Task: estimate the ωB97M-V/C-PCM//B3LYP-D4 result for the aqueous cleavage of the Si-Si bond of Si(OH)-Si at a corner of a ten-atom cage cut from silicon and capped with H, as on a (111) face (a cluster model of silicon) by water (helped by H3PO4) (associative pathway, 3 additional explicit waters, etchant concentration 1 mol/L) (remark: this method missed its lab check).
Answer: Gibbs energy barrier at 25 °C (largest rise from the reactants or any minimum reached first) 102.4 kJ/mol and log10 of the Eyring rate per bond in s⁻¹ (25 °C, 1 mol/L of etchant) -5.2

Task: estimate the PBE0-D3(BJ)/SMD//B3LYP-D4 result for the aqueous cleavage of the Si-Si bond of Si(OH)3-SiH2CH3 (a cluster model of carbon-doped silicon) by HF (associative pathway, 3 additional explicit waters, etchant concentration 1 mol/L) (remark: this method missed its lab check).
Answer: Gibbs energy barrier at 25 °C (largest rise from the reactants or any minimum reached first) 103.0 kJ/mol and log10 of the Eyring rate per bond in s⁻¹ (25 °C, 1 mol/L of etchant) -5.3

Task: estimate the PBE0-D3(BJ)/SMD//B3LYP-D4 result for the oxidative attack of aqueous H$_{2}$O$_{2}$, accompanied by the F⁻ ion, on the Ge–Si bond of the SiGe model cluster GeH$_{2}$(OH)-SiH$_{3}$ (extra explicit H2O: 3, etchant: 1 M and preassociated, oxidation: multistep) (remark: this method missed its lab check; ωB97M-V's barriers for Ge and SiGe are far above those from measured etch rates).
Answer: Gibbs energy barrier at 25 °C (largest rise from the reactants or any minimum reached first) 70.6 kJ/mol and log10 of the Eyring rate per bond in s⁻¹ (25 °C, 1 mol/L of preassociated etchant) 0.4

Q: What does ωB97M-V/C-PCM//B3LYP-D4 give for the attack of HF(aq) that breaks the Si–N bond of Si(NH$_{2}$)$_{2}$(OH)-NHSiH$_{3}$ (a cluster representing silicon nitride) (no further explicit waters, etchant at 1 mol/L, associative path) (remark: this method missed its lab check; probably overstates the barrier, as another protonated group would leave first; ωB97M-V's Si-N barriers are far below those from measured etch rates)?
A: The Gibbs energy barrier at 25 °C (largest rise from the reactants or any minimum reached first) is 122.9 kJ/mol and the log10 of the Eyring rate per bond in s⁻¹ (25 °C, 1 mol/L of etchant) is -8.7.

Q: What does PBE0-D3(BJ)/SMD//B3LYP-D4 give for the Si-O hydrolysis step in acidic wet etching of SiGe (modeled by the SiH(GeH$_{3}$)$_{2}$-OH cluster) with aqueous H$_{3}$O⁺ (associative pathway, 3 additional explicit waters, etchant concentration 1 mol/L) (remark: this method missed its lab check; probably too high, as the hydronium must stay beside the bond)?
A: The Gibbs energy barrier at 25 °C (largest rise from the reactants or any minimum reached first) is 55.8 kJ/mol and the log10 of the Eyring rate per bond in s⁻¹ (25 °C, 1 mol/L of etchant) is 3.0.

Task: estimate the ωB97M-V/C-PCM//B3LYP-D4 result for the aqueous PO(OH)$_{2}$-OSi(OH)$_{3}$ + HF reaction (P–O cleavage, cluster model of phosphosilicate glass) (associative pathway, 3 additional explicit waters, etchant concentration 1 mol/L) (remark: this method missed its lab check).
Answer: Gibbs energy barrier at 25 °C (largest rise from the reactants or any minimum reached first) 120.5 kJ/mol and log10 of the Eyring rate per bond in s⁻¹ (25 °C, 1 mol/L of etchant) -8.3

Q: What does PBE0-D3(BJ)/SMD//B3LYP-D4 give for the scission of the Si-N bond of SiF$_{3}$-NHSiF$_{3}$ (a Si3N4 model cluster) by OH⁻ in aqueous solution (associative pathway, 3 additional explicit waters, etchant concentration 1 mol/L) (remark: this method missed its lab check; ωB97M-V's Si-N barriers are far below those from measured etch rates)?
A: The Gibbs energy barrier at 25 °C (largest rise from the reactants or any minimum reached first) is 80.5 kJ/mol and the log10 of the Eyring rate per bond in s⁻¹ (25 °C, 1 mol/L of etchant) is -1.3.

Task: estimate the ωB97M-V/C-PCM//B3LYP-D4 result for H$_{2}$F$_{3}$⁻-induced Si–O scission of Si(NH$_{2}$)(OH)$_{2}$-OSiH$_{3}$ (SiON cluster model) in water (associative pathway, 3 additional explicit waters, etchant concentration 1 mol/L) (remark: this method missed its lab check; probably overstates the barrier, as another protonated group would leave first).
Answer: Gibbs energy barrier at 25 °C (largest rise from the reactants or any minimum reached first) 41.6 kJ/mol and log10 of the Eyring rate per bond in s⁻¹ (25 °C, 1 mol/L of etchant) 5.5

Task: estimate the LC-ωPBE-D3(BJ)/SMD//B3LYP-D4 result for Al-As bond oxidation in an aqueous medium with H2O2 as the oxidizing agent (AlAs represented by an AlCl2(H2O)-AsH2 cluster) (3 further explicit waters, etchant at 1 mol/L, an alternative to the lowest path found, multistep oxidation) (remark: this method missed its lab check; the metal has fewer neighbors than in many solids, so may react far more easily than its film; the metal may hold too few waters; ωB97M-V's barriers on metals are below measured ones).
Answer: Gibbs energy barrier at 25 °C (largest rise from the reactants or any minimum reached first) 68.6 kJ/mol

Q: What does ωB97M-V/C-PCM//B3LYP-D4 give for the aqueous cleavage of the Si-O bond of Si(OH)F2-OSiH3 (a cluster model of SiO2) by OH⁻ (no further explicit waters, etchant at 1 mol/L, associative path) (remark: this method missed its lab check; with so few waters the barrier may be far off)?
A: The Gibbs energy barrier at 25 °C (largest rise from the reactants or any minimum reached first) is 66.9 kJ/mol and the log10 of the Eyring rate per bond in s⁻¹ (25 °C, 1 mol/L of etchant) is 1.1.

Q: What does ωB97M-V/C-PCM//B3LYP-D4 give for the Ge-Si hydrolysis step in acidic wet etching of SiGe (modeled by the Ge(OH)$_{3}$-SiH$_{3}$ cluster) with aqueous H$_{3}$O⁺ (3 additional explicit waters, etchant concentration 1 mol/L, direct mechanism with no adduct formation, alternative to the lowest-energy path located) (remark: this method missed its lab check; probably too high, as the hydronium must stay beside the bond; ωB97M-V's barriers for Ge and SiGe are far above those from measured etch rates)?
A: The Gibbs energy barrier at 25 °C (largest rise from the reactants or any minimum reached first) is 235.1 kJ/mol.

Task: estimate the ωB97M-V/C-PCM//B3LYP-D4 result for the Si-O hydrolysis step in acidic wet etching of SiO$_{2}$ (modeled by the Si(OSiH$_{3}$)F$_{2}$-OSiH$_{3}$ cluster) with aqueous H$_{3}$O⁺ (no further explicit waters, etchant at 1 mol/L, associative path) (remark: this method missed its lab check; with so few waters the barrier may be far off).
Answer: Gibbs energy barrier at 25 °C (largest rise from the reactants or any minimum reached first) 86.0 kJ/mol and log10 of the Eyring rate per bond in s⁻¹ (25 °C, 1 mol/L of etchant) -2.3

Task: estimate the ωB97M-V/C-PCM//B3LYP-D4 result for H$_{3}$PO$_{4}$ attack on a Si(OSiH$_{3}$)F$_{2}$-OSiH$_{3}$ cluster representing SiO$_{2}$ with Si–O bond rupture in aqueous medium (no further explicit waters, etchant at 1 mol/L, associative path) (remark: this method missed its lab check).
Answer: Gibbs energy barrier at 25 °C (largest rise from the reactants or any minimum reached first) 63.2 kJ/mol and log10 of the Eyring rate per bond in s⁻¹ (25 °C, 1 mol/L of etchant) 1.7

Q: What does LC-ωPBE-D3(BJ)/SMD//B3LYP-D4 give for hydrolytic cleavage of the silicon–oxygen bond of the SiO$_{2}$ model compound Si(OSiH$_{3}$)(OH)$_{2}$-OH facilitated by aqueous H$_{3}$PO$_{4}$ (associative pathway, 3 additional explicit waters, etchant concentration 1 mol/L) (remark: this method missed its lab check)?
A: The Gibbs energy barrier at 25 °C (largest rise from the reactants or any minimum reached first) is 77.0 kJ/mol and the log10 of the Eyring rate per bond in s⁻¹ (25 °C, 1 mol/L of etchant) is -0.7.

Task: estimate the DLPNO-CCSD(T)/CBS//B3LYP-D4 plus ωB97M-V/SMD solvation result for Si(SiH$_{3}$)$_{3}$-Cl + HF$_{2}$⁻ (Si-Cl cleavage in water, cluster model of halogen-etched Si) (associative pathway, 3 additional explicit waters, etchant concentration 1 mol/L) (remark: this method missed its lab check).
Answer: Gibbs energy barrier at 25 °C (largest rise from the reactants or any minimum reached first) 25.0 kJ/mol and log10 of the Eyring rate per bond in s⁻¹ (25 °C, 1 mol/L of etchant) 8.4

Task: estimate the ωB97M-V/SMD//B3LYP-D4 result for the aqueous cleavage of the Si-O bond of Si(OH)-O at a corner of the cube Si8O12, whose other corners bear H (a cluster model of SiO2) by HF with H3O⁺ (3 more waters included explicitly, 1 mol dm⁻³ etchant with its components already associated, proceeds associatively, not by the lowest path found) (remark: this method missed its lab check).
Answer: Gibbs energy barrier at 25 °C (largest rise from the reactants or any minimum reached first) 73.0 kJ/mol

Q: What does ωB97M-V/C-PCM//B3LYP-D4 give for the aqueous cleavage of the Si-O bond of Si(OH)3-OH by water (helped by ethylenediamine) (associative alternative to the lowest reaction path identified, at 1 M etchant with 3 more explicit waters) (remark: this method missed its lab check)?
A: The Gibbs energy barrier at 25 °C (largest rise from the reactants or any minimum reached first) is 54.4 kJ/mol.

Q: What does PBE0-D3(BJ)/SMD//B3LYP-D4 give for the aqueous cleavage of the Si-O bond of Si(OH)3-OAs(OH)2 (a cluster model of arsenic-doped oxide) by OH⁻ with N(CH3)4⁺ (3 further explicit waters, etchant at 1 mol/L, its parts already together, associative path) (remark: this method missed its lab check)?
A: The Gibbs energy barrier at 25 °C (largest rise from the reactants or any minimum reached first) is 47.7 kJ/mol and the log10 of the Eyring rate per bond in s⁻¹ (25 °C, 1 mol/L of preassociated etchant) is 4.4.

Task: estimate the PBE0-D3(BJ)/SMD//B3LYP-D4 result for SiF$_{3}$-SiH$_{2}$CH$_{3}$ + OH⁻ in water, Si-Si bond cleavage (cluster model of C-doped silicon) (associative pathway, 3 additional explicit waters, etchant concentration 1 mol/L) (remark: this method missed its lab check).
Answer: Gibbs energy barrier at 25 °C (largest rise from the reactants or any minimum reached first) 94.4 kJ/mol and log10 of the Eyring rate per bond in s⁻¹ (25 °C, 1 mol/L of etchant) -3.7

Q: What does PBE0-D3(BJ)/SMD//B3LYP-D4 give for the Si-H bond of Si(OSiH$_{3}$)$_{3}$-H, a model cluster for native silicon oxide, oxidized by aqueous Cl$_{2}$ (one-step oxidation, [etchant] = 1 M, 3 extra explicit H2O) (remark: this method missed its lab check)?
A: The Gibbs energy barrier at 25 °C (largest rise from the reactants or any minimum reached first) is 62.5 kJ/mol and the log10 of the Eyring rate per bond in s⁻¹ (25 °C, 1 mol/L of etchant) is 1.8.

Q: What does PBE0-D3(BJ)/SMD//B3LYP-D4 give for the attack of HF(aq) that breaks the Si–N bond of SiF$_{3}$-N(SiH$_{3}$)$_{2}$ (a cluster representing silicon nitride) (1 extra explicit H2O, etchant concentration 1 mol/L, stepwise via adduct) (remark: this method missed its lab check; ωB97M-V's Si-N barriers are far below those from measured etch rates)?
A: The Gibbs energy barrier at 25 °C (largest rise from the reactants or any minimum reached first) is 66.8 kJ/mol and the log10 of the Eyring rate per bond in s⁻¹ (25 °C, 1 mol/L of etchant) is 1.1.

Task: estimate the ωB97M-V/SMD//B3LYP-D4 result for the aqueous cleavage of the Si-Ge bond of SiF3-Ge(SiH3)3 (a cluster model of SiGe) by OH⁻ (3 further explicit waters, etchant at 1 mol/L, associative path) (remark: this method missed its lab check; rough, as its top isn't a saddle; ωB97M-V's barriers for Ge and SiGe are far above those from measured etch rates).
Answer: Gibbs energy barrier at 25 °C (largest rise from the reactants or any minimum reached first) 33.6 kJ/mol, log10 of the Eyring rate per bond in s⁻¹ (25 °C, 1 mol/L of etchant) 6.9 and log10 of the second-order Eyring rate constant per bond in L mol⁻¹ s⁻¹ (25 °C, dilute limit) 6.9

Q: What does r²SCAN-D4/SMD//B3LYP-D4 give for the aqueous cleavage of the Si-O bond of Si(CH=CH2)(CH3)2-OSiH3 (a cluster model of a silylated oxide or low-k film) by acid hydrolysis with H3O⁺ (3 additional explicit water molecules, 1 M etchant, direct pathway without adduct formation) (remark: this method missed its lab check; probably too high, as the hydronium must stay beside the bond)?
A: The Gibbs energy barrier at 25 °C (largest rise from the reactants or any minimum reached first) is 97.7 kJ/mol and the log10 of the Eyring rate per bond in s⁻¹ (25 °C, 1 mol/L of etchant) is -4.3.

Task: estimate the ωB97M-V/C-PCM//B3LYP-D4 result for the aqueous reaction in which HF breaks the Ge-Ge bond of the Ge model cluster Ge(OH)F$_{2}$-GeH$_{3}$ (associative alternative to the lowest reaction path identified, at 1 M etchant with 3 more explicit waters) (remark: this method missed its lab check; ωB97M-V's barriers for Ge and SiGe are far above those from measured etch rates).
Answer: Gibbs energy barrier at 25 °C (largest rise from the reactants or any minimum reached first) 204.4 kJ/mol